Calculated properties

Crystal & Symmetry & Case & expt. & Functional & Remark & Result \\
\hline
hydroxylated (0001) surface of hexagonal La2O3 with 10.0 OH groups per square nanometer & - & band of the bend of OH bonded to three La (the higher in wavenumber of 2 such; 6 modes per cell) at the reacting site after the step O-H* + MoO2Cl2 → O-MoO2Cl* + HCl, computational cell 1.2 nm² in area & - & rev-vdW-DF2 & such values missed their lab check in r2SCAN+rVV10; one of several forms of this termination; the product may have lower forms & ω_harm (intensity-weighted mean) 584 cm^-1 \\
(Be, Ge) co-doped layered hexagonal AlN with 16.7% Be and 16.7% Ge on the cation sites, layers held flat & - & unstressed, disorder represented by a single Al32Be8Ge8N48 quasirandom cell & - & HSE06 on r2SCAN+rVV10 geometries & not checked against measurements & VBM position with the wurtzite VBM as zero, anion-aligned 1.14 eV; shift of the conduction band minimum from its wurtzite-phase value, referenced to the anions -0.15 eV \\
P solute at the Cu(111)∥BLG coincidence-lattice interface & - & one solute atom in 0.66 nm², cells matched 12:13 at the surfaces, in-plane twist 16.1°, graphene strains -1.5% and -1.5% & - & r2SCAN+rVV10 & not checked against measurements; an idealized interface, with no sites tried inside the graphene & free-surface segregation energy from a substitutional site in bulk Cu (negative if bound) (solute on the graphene fracture surface) 3.42 eV \\
unpassivated (110) face of rutile-structured GeO2 & - & ordered monolayer of the amine C18H39N (R-NH2 → RNH2*, R = octadecyl), grafting density 3.74 molecules/nm², 2 per simulation cell & - & rev-vdW-DF2 & not checked against measurements; sensitive to the slab's thickness & average reaction energy per adsorbate (uncoated surface and gas as reference, negative = favourable) -2.95 eV; reaction energy per unit area relative to the uncoated surface and gas-phase molecules (negative = favorable) -11.0 eV/nm² \\
surface-bound Mo[N(CH3)2]4 on Mo5Si3(110) with silicon termination & - & - & - & detailed balance with unit sticking on rev-vdW-DF2 & this method missed its lab check on binding energies; some starts fell apart, so it may be short-lived & log10 of the desorption rate constant in s⁻¹ at 200 °C -3.5; log10 of the desorption rate constant in s⁻¹ at 300 °C 0.8; log10 of the desorption rate constant in s⁻¹ at 400 °C 3.9 \\
gas-phase reaction between B(CH3)3 and CH3 yielding B(CH2)(CH3)2 and CH4 by abstraction & - & - & - & transition-state theory with Eckart tunneling on PW6B95-D3(BJ)//ωB97X-D3(BJ) & - & log₁₀[k∞(100 °C)/(cm³ molec⁻¹ s⁻¹)] -16.4; log₁₀[k∞(200 °C)/(cm³ molec⁻¹ s⁻¹)] -15.7; log₁₀[k∞(300 °C)/(cm³ molec⁻¹ s⁻¹)] -15.2; log₁₀[k∞(400 °C)/(cm³ molec⁻¹ s⁻¹)] -14.8 \\
a-InGaZnO4 (6.9 OH/nm²) & - & band of the Si-O stretch of OH bonded to Si (mixed with the bend of OH bonded to Ga and In; bend of OH bonded to two Zn; one mode per cell) at the reacting site after the step O-SiH3* + H2O → O-SiH2(OH)* + H2 (earlier: SiH3(NiPr2) binds at O-H and loses NiPr2 as HNiPr2), computational cell 1.2 nm² in area & - & PBEsol & one small patch, and a learned potential made the glass; the product may have lower forms & bond length averaged over the stretching bonds 1.639 Å \\
zinc-blende GaAs & F-43m & interstitial Fe, charge +1, spin 3/2, about C3v symmetry, nucleus: Ga with 4 As at 2.41 to 2.53 Å and 1 Fe at 2.56 Å, 2.56 Å from the atom with the most spin, mean of 3 alike & - & HSE06 & the isotropic part lacks core polarization & gallium-69 hyperfine parameter along the principal axis of weakest coupling -12.6 MHz; middle principal value of A(⁶⁹Ga) by magnitude -13.0 MHz; gallium-69 hyperfine parameter along the principal axis of strongest coupling -16.5 MHz \\
bare W(110) & - & ordered monolayer of the alcohol C10H5F17O (R-OH → RO* + ½ H2, R = 1H,1H,2H,2H-perfluorodecyl), 2.83 molecules per nm², 1 per cell & - & rev-vdW-DF2 & this kind of calculation missed its lab check & d_SAM (top uncoated-surface atom to top adsorbate atom, excl. H) 11.8 Å \\
Y- and V-codoped o-HfO2 (Pca2₁), Y at 9.38% and V at 9.38% of the cation sublattice & - & zero stress, single Hf26Y3V3O64 SQS, homogeneous polarization switching via the tetragonal phase & - & HSE06 on r2SCAN+rVV10 geometries & not checked against measurements & ferroelectric switching barrier 43.5 meV per formula unit \\
lone iridium adatom on otherwise adsorbate-free β-Mo2N(001) & - & - & - & transition-state theory on RPBE with rev-vdW-DF2's prefactor & the same calculation in r2SCAN+rVV10 missed its lab check on barriers; the adatom is metastable, as it's lower once it enters or rearranges the surface & k_hop per path along the easiest direction (T = 25 °C) 3.4e-13 s⁻¹; k_hop per path along the easiest direction (T = 100 °C) 2.8e-08 s⁻¹; k_hop per path along the easiest direction (T = 250 °C) 0.011 s⁻¹; k_hop per path along the easiest direction (T = 400 °C) 14 s⁻¹ \\
C & Fd-3m & substitutional Ni, charge 0, spin 1, about C3v symmetry, nucleus: C with 4 C at 1.52 to 1.55 Å, 2.47 Å from the atom with the most spin, mean of 3 alike & - & PBEsol on HSE06 geometries & - & isotropic ¹³C hyperfine coupling constant -4.51 MHz; dipolar ¹³C hyperfine coupling constant T (A∥ = a_iso + 2T) 0.62 MHz; N↑ − N↓ in the atom's Voronoi cell 0.000 electrons \\
clean m-ZrO2(-111) & - & F atom (bonded to S; one of 5 alike) of intact adsorbed SF6, at a coverage of 0.75/nm² & - & r2SCAN ΔSCF on r2SCAN+rVV10 geometries & its lab check passed, but had no case like this; less sure, as electrons probably drifted into a level that the hole pulls down & F 1s binding energy (referenced to the vacuum level of the adsorbate-free surface, calibrated to one measured line) 694.46 eV \\
SiH on Ti5Si3(0001) with mixed Si/Ti termination & - & slab area 1.44 × 10⁻¹⁴ cm² per cell & - & rev-vdW-DF2 & - & work function for an areal density of 12.5 adsorbates per nm² 4.39 eV; average QTAIM (Bader) charge per adsorbate at 12.5 nm⁻² -0.22 e; work function for an areal density of 14.6 adsorbates per nm² 4.34 eV; average QTAIM (Bader) charge per adsorbate at 14.6 nm⁻² -0.18 e \\
one Br atom on free-standing monolayer h-BN, four-atom hole around one B (that B and its three neighbours removed) & - & translocation transition state & - & r2SCAN+rVV10 & bonds of the sheet break open & calculated gap between the highest occupied and lowest unoccupied states at Γ for a sheet supercell of 68 atoms 0.41 eV \\
Al3Sc & Pm-3m & randomly placed Ru atoms on Al sites, 5.8 per 100 lattice sites, or 8% of the Al sites & - & PBEsol & - & D_calc 3.55 g/cm^3; ΔV/V0 vs. the defect-free crystal with equal site count (uncertainty ≥ 0.5 percentage points) -1.3 % \\
beta-Ga2O3 & C2/m & Hf atom occupying a Ga lattice site complexed with a Zn atom occupying a Ga lattice site, charge +1, spin 1/2, on the Ga site with 4 O at a mean 1.84 Å and the Ga site with 6 O at a mean 2.00 Å, about C1 symmetry, nucleus: Ga with 4 O at 1.81 to 1.90 Å, 1.9 Å from the atom with the most spin & - & DD-PBE0 on HSE06 geometries & - & ⁶⁹Ga quadrupolar coupling constant CQ 29.3 MHz; N↑ − N↓ in the atom's Voronoi cell -0.005 electrons \\
unpassivated (110) face of rutile-structured SnO2 & - & ordered monolayer of the amine C18H39N (R-NH2 → RNH2*, R = octadecyl), grafting density 2.33 molecules/nm², 1 per simulation cell & - & rev-vdW-DF2 & not checked against measurements; sensitive to the slab's thickness & average reaction energy per adsorbate (uncoated surface and gas as reference, negative = favourable) -3.41 eV; reaction energy per unit area relative to the uncoated surface and gas-phase molecules (negative = favorable) -8.0 eV/nm² \\
an α-In2Se3-type monolayer of In2S2Se (S-In-Se-In-S from the bottom) & - & in a form that is polar, but stacked as AbBaC, on its own relaxed lattice & - & LDA & not checked against measurements & energy measured from that of the polar configuration 5.81 meV per 5-atom cell \\
(Ca, Ti) co-doped layered hexagonal AlN with 16.7% Ca and 16.7% Ti on the cation sites, layers held flat & - & Al32Ca8Ti8N48 SQS supercell, one configuration, coherent with wurtzite (0001) at +2% biaxial strain & - & r2SCAN+rVV10 & - & cell volume divided by the number of cation sites 21.19 Å3; ratio of the c to the a lattice parameter 1.343; average in-plane stress (positive = tensile, negative = compressive) -14.7 GPa \\
a-InGaZnO (In:Ga:Zn = 1:1:2) & - & O atom (bonded to 1 In, 1 Ga and 2 Zn; 2.74 Å from the defect) at an O vacancy holding one H (charge -1; as H on metal; the missing O was bonded to 2 In and 2 Zn; nearest metals Zn at 1.7 Å, Zn at 2.0 Å, In at 2.1 Å, In at 2.1 Å and In at 3.1 Å) & - & HSE06 on r2SCAN geometries & such values missed their lab check; a learned potential made the glass; it may ionize in a larger cell; metals trap two of the electrons, and in HSE06 such forms are almost never as stable as charge +1 & ¹⁷O quadrupolar coupling constant C_Q -3.70 MHz \\
GaAlAs2 (P-4m2) doped with beryllium to 6.8×10²⁰ cm⁻³ (6.25% of the aluminum sites) & - & periodically doped ordered alloy, neutral impurities, r2SCAN cell parameters from before doping, excluding SOC & - & TASK on r2SCAN geometries & not checked against measurements & Ec(Γ) − E_CBM in the undoped host 0.160 eV; Γ-valley energy relative to the conduction band edge (doped minus undoped) 0.007 eV; separation above the conduction band edge of the valley at 0.94 of the way from Γ to M, undoped host 0.352 eV; shift on doping of the conduction valley located 0.94 of the way from Γ to M relative to the conduction band minimum 0.014 eV \\
amorphous In-Zn oxide (In:Zn = 1:3) & - & In atom (bonded to 6 O at 2.10 to 2.51 Å), defect-free, quenched sample 6 & - & HSE06 on r2SCAN geometries & such values missed their lab check, which had only other elements; a learned potential made the glass & C_Q (e²qQ/h) of ¹¹⁵In 245 MHz \\
alpha-TeO2 & P41212 & Pt atom occupying a Te lattice site, chemical potentials referenced to the elemental phases & - & rev-vdW-DF2 with HSE06 band edges & not checked against measurements & defect formation enthalpy with the Fermi energy at midgap 2.86 eV; favoured charge state with the Fermi energy at the middle of the band gap -2 e \\
ZrO2:Y (Pca2₁, 12.5% cation-site substitution, 3.12% of O sites vacant for charge balance) & - & on a (111) polar-phase template at 0% epitaxial strain, in its own energetically favored orientation, one Zr28Y4O62 quasirandom configuration & - & PBEsol & not checked against measurements; a more distorted form of the stress-free polar phase is lower & relative energy (polar Pca2_1 film = 0) 0.0 meV per formula unit \\
Co & Fm-3m & (331) surface, stepped surface with (111) terraces, unreconstructed & Co (Fm-3m): mean surface energy = 2.282 J/m² (high temperature, near melting point) & RPBE on rescaled PBEsol geometries & not checked against measurements & γ_surf 2.14 J/m2 \\
pre-reactive complex for gas-phase ligand exchange between TaBr5 and SiH2I2 to form TaBr4I and SiH2BrI & - & spin-zero state & - & ωB97M-V//ωB97X-D3(BJ) & not checked against measurements & 298 K enthalpy referenced to the isolated reactants -19.6 kJ mol⁻¹ \\
O vacancy in the interface region of GeO2 on Ge(001), model 2 & - & 1.5 Å into the Ge from interface 1, total charge 0, reaction: Ge-Ge + H2O → Ge-OH + H-Ge & - & HISS + transition-state theory with a kT/h prefactor & one path at one site in one model; not checked against measurements & order of magnitude, log10(k/s⁻¹), of the forward rate with zero-point vibrational energy correction at 125 °C -13.8; order of magnitude, log10(k/s⁻¹), of the forward rate with zero-point vibrational energy correction at 400 °C -2.7 \\
excess La atom in non-crystalline Al3O3N & - & q = +1, average of the lowest-energy sites of the cells & - & r2SCAN & this method missed its lab check; a learned potential made the glass & nearest-neighbour distance from La 2.28 Å \\
excess Pt atom in non-crystalline Al2O3 & - & charge q = +4, EF − E_VBM = Eg/2, mean of the per-cell minimum-energy sites & - & PBEsol on r2SCAN geometries & not checked against measurements; a learned potential made the glass; charge or spin leaves the guest in some cells; an electronic state is unsure; this method may prefer other sites & solution energy referenced to bulk Pt 8.55 eV; E_sol (ref. free Pt atom) 2.13 eV \\
bare monoclinic HfO2(-111) & - & surface Hf atom (bonded to 6 O, and to O of the adsorbate; 1.3 Å below the adsorbate-free surface's top heavy atom) beside intact adsorbed AlMe2(OiPr), coverage 0.76 per nm² & - & r2SCAN ΔSCF on r2SCAN+rVV10 geometries & its lab check passed, but had no case like this; less sure for a transition metal in a compound & hafnium 4f7/2 core-electron binding energy shift (ΔCEBE) from the same level in the substrate 0.06 eV; initial-state contribution to the substrate-referenced hafnium 4f7/2 binding-energy shift 0.00 eV; Hf 4f7/2 final-state shift vs. the substrate line 0.06 eV \\
Ge(111) with a full layer of Br, one on each top Ge atom & - & etch step Cl2(g) → Cl (on a further Br) + Cl (on a further Ge), with the surface's Ge-Br parted, which frees BrCl (the first reaction of Cl2 near the Ge-Ge back bond of (*Ge)3GeBr), periodic surface cell, 1.25 nm² in area & - & HSE06-D3(BJ)//r2SCAN+rVV10 & not checked against measurements & initial-state adsorption energy E_ads (negative values indicate binding) -0.19 eV; energy change from the separated reactants to the product -0.47 eV \\